Simulation summary

[HSE] LaPdGaAl2 in Imm2: calculated E_g = 0.00 eV